{"compound": "amorphous mixed oxide of indium, gallium and zinc in the atomic proportions 10:1:1", "system": "In atom (bonded to 4 O; to 5 O without the defect; 2.49 Å from the defect) at an O vacancy holding one H (charge +1; as H on metal; the missing O was bonded to 3 In and 1 Ga; nearest metals Ga at 1.8 Å, In at 2.2 Å, In at 2.5 Å, In at 2.8 Å and In at 3.6 Å)", "method": "DFT-r2SCAN", "remark": "such values missed their lab check, which had only other elements; a learned potential made the glass; the structure isn't a minimum in HSE06", "¹¹⁵In NMR quadrupolar coupling parameter C_Q [MHz]": 246, "EFG asymmetry parameter η": 0.43}
{"compound": "an O vacancy near the interface of HfO2 on GaN(0001)", "system": "3.9 Å into the amorphous HfO2 from interface 2, the N face, (000-1), of GaN against HfO2, at a site bonded to 4 Hf", "method": "TASK", "remark": "one site in one model; shallow levels aren't counted; the defect moves or rebonds away from this site; a lower structure may be missing", "charge state stable throughout the band gap of GaN [e]": 2}
{"compound": "the reaction Ti(N(CH3)2)4* → Ti(N(CH3)2)3* + N(CH3)2* on Si-terminated C54-TiSi2(111) precovered with 3.9 N(CH3)2 per nm²", "system": "1.82 nm² cell", "method": "r2SCAN+rVV10//rev-vdW-DF2", "remark": "the same calculation in rev-vdW-DF2 missed its lab check on clean surfaces' barriers; the search may have missed a lower arrangement of the layer; it binds differently on the clean surface", "transition-state destabilization relative to the clean surface, both energies referenced to the gas (positive = less stable) [eV]": 3.39}
{"compound": "third intermediate in the aqueous cleavage of the Si-N bond of Si(NHSiH3)2(NH2)-NH2 (a cluster model of silicon nitride) by HO2⁻ (keeping its O-O bond)", "system": "3 further explicit waters, etchant at 1 mol/L, associative path; at this point: adduct", "method": "ωB97M-V/SMD//B3LYP-D4", "Wiberg bond index (WBI) for the Si-N bond to the departing group": 0.40, "IAO net charge q(Si) of the central atom [e]": 1.69, "q_IAO(leaving N) [e]": -0.77, "new-bond Si–O Wiberg index": 0.66}
{"compound": "HfO4Zr", "space_group": "Pc", "system": "Al–C complex (AlHf–CO), polar orthorhombic phase, Hf and Zr in alternate (001) planes, charge 0, spin 1/2, on the O site with 2 Hf and 1 Zr at a mean 2.11 Å, about C1 symmetry, nucleus: O with 1 C at 1.47 Å, 1 Hf at 2.11 Å and 2 Zr at 2.25 to 2.78 Å, 1.47 Å from the atom with the most spin", "method": "DD-PBE0 on HSE06 geometries", "¹⁷O isotropic hyperfine coupling constant [MHz]": -5.05, "axial component of the ¹⁷O hyperfine tensor, (A∥ − A_iso)/2 [MHz]": -10.9, "¹⁷O quadrupolar coupling constant C_Q [MHz]": -7.20, "Voronoi atomic spin population ρ [electrons]": 0.065}
{"compound": "monoclinic ZrO2", "space_group": "P21/c", "system": "Li on Zr's site, charge -1, atom: Li with 5 O at 1.96 to 2.32 Å, part of the defect", "method": "r2SCAN ΔSCF", "remark": "such values missed their lab check, which had only other elements", "ΔE_B(Li 1s) relative to Li_Zr (q = -3) [eV]": 0.37, "Li 1s initial-state CLS vs. Li_Zr (q = -3) [eV]": 0.39, "final-state component of the Li 1s CLS (vs. Li_Zr with q = -3) [eV]": -0.02}
{"compound": "the reaction SiI2N(C(CH3)(NCH(CH3)2))(CH(CH3)2)* → iPr-amd* + SiI2* on Co/Si-terminated CoSi2(110)", "system": "iPr-amd: N,N'-diisopropylacetamidinate", "method": "r2SCAN+rVV10//rev-vdW-DF2", "remark": "the same calculation in rev-vdW-DF2 missed its lab check; further bonds break past the saddle", "forward activation barrier from the adsorbed reactant [eV]": 0.66}
{"compound": "polar orthorhombic (Pca21) HfO2 with La on 3.12% of the cation sites and V on 3.12% of the cation sites", "system": "stress-free, one quasi-random Hf30LaVO64 cell, uniform polarization reversal with oxygen crossing the cation planes, through Pbcm", "method": "r2SCAN+rVV10", "volume per cation site (TS) [Å3]": 32.58, "calculated E_g (at the transition state) [eV]": 1.99}